Calculated properties

When Cu$_2$NiSc$_3$ [#65] ((001) biaxial strain, ε = -3%) is calculated with DFT (LDA), the theoretical bandgap energy is 0.00 eV. When GaAl$_3$P$_2$As$_2$ [#38] (uniaxial strain ∥ [100]: +0.8%) is calculated with HISS, the theoretical bandgap energy is 2.22 eV.